Simulation summary

At the transition-state theory on HSE06-D3(BJ)//r2SCAN+rVV10 level, the reaction O-H* + Mo(NtBu)2(NMe2)2 → O-Mo(NtBu)2(NMe2)* + HNMe2 (Mo(NtBu)2(NMe2)2 = bis(tert-butylimido)bis(dimethylamido)molybdenum) at a full inhibitor layer of acetylacetone (enol) (bound by Hacac + OH* → C5H7O2* + H2O; 3.6 per nm²), less one molecule per cell, on amorphous Al2O3 with 7.2×10¹⁴ OH/cm² (supercell area 1.11 nm², p_gas = 10 Pa) (remark: not checked against measurements; a lower path may exist; crowded by its periodic images; one patch of a glass that a learned potential made; the slab has a lower form; with estimated vibrations) shows a log₁₀ of the net reaction rate per surface site (s⁻¹) at 150 °C, side reactions ignored of -20.4, a log₁₀ of the net reaction rate per surface site (s⁻¹) at 250 °C, side reactions ignored of -17.9 and a log₁₀ of the net reaction rate per surface site (s⁻¹) at 350 °C, side reactions ignored of -16.2. At the transition-state theory on r2SCAN+rVV10 level, the reaction O-H* + Hf(NMe2)4 → O-Hf(NMe2)3* + HNMe2 (Hf(NMe2)4 = tetrakis(dimethylamido)hafnium) at a full inhibitor layer of benzotriazole (bound by benzotriazole + OH* → C6H4N3* + H2O; 2.1 per nm²) on amorphous SiO2 with 4.1×10¹⁴ OH/cm² (supercell area 1.45 nm², p_gas = 10 Pa) (remark: not checked against measurements; one patch of a glass that a learned potential made; the slab has a lower form; with estimated vibrations) shows a log₁₀ of the net reaction rate per surface site (s⁻¹) at 150 °C, side reactions ignored of -1.1, a log₁₀ of the net reaction rate per surface site (s⁻¹) at 250 °C, side reactions ignored of -1.8 and a log₁₀ of the net reaction rate per surface site (s⁻¹) at 350 °C, side reactions ignored of -2.2. At the transition-state theory on r2SCAN+rVV10 level, the reaction EtOH → C2H5O* + H* (by C-H scission; EtOH = ethanol) on bare tungsten(110) (supercell area 1.13 nm², p_gas = 10 Pa) (remark: this method missed its lab check on sticking probabilities; assumes that the H is carried off; with estimated vibrations) shows a log₁₀ of the net reaction rate per surface site (s⁻¹) at 150 °C, side reactions ignored of 4.6, a log₁₀ of the net reaction rate per surface site (s⁻¹) at 250 °C, side reactions ignored of 4.5, a log₁₀ of the net reaction rate per surface site (s⁻¹) at 350 °C, side reactions ignored of 4.4 and a log₁₀ of the net reaction rate per surface site (s⁻¹) at 450 °C, side reactions ignored of 4.2. At the transition-state theory on optB88-vdW//r2SCAN+rVV10 level, the reaction aniline → C6H6N* + H* (by C-H scission, with the H going to the surface's O) on Mo(110) + (2×1)-O(3-fold hollow) at θ = 1/2 (supercell area 1.12 nm², p_gas = 10 Pa) (remark: r2SCAN+rVV10 missed its lab check on sticking probabilities; the product can fall back, so it assumes a further step that takes 1 s; with estimated vibrations) shows a log₁₀ of the net reaction rate per surface site (s⁻¹) at 150 °C, side reactions ignored of -8.5, a log₁₀ of the net reaction rate per surface site (s⁻¹) at 250 °C, side reactions ignored of -8.7, a log₁₀ of the net reaction rate per surface site (s⁻¹) at 350 °C, side reactions ignored of -9.6 and a log₁₀ of the net reaction rate per surface site (s⁻¹) at 450 °C, side reactions ignored of -10.3.